First-principles data

Crystal, Symmetry, Theory, Result
TiPtZn, P-3m1, r2SCAN, interband ε2 (0.5 eV) 64; interband ε2 (0.75 eV) 72; interband ε2 (1 eV) 49; interband ε2 (1.25 eV) 33; interband ε2 (1.5 eV) 32; interband ε2 (2 eV) 24
CrIrPd2, P4/mmm, r2SCAN, permittivity at 633 nm (ε1) -16; permittivity at 633 nm (ε2) 19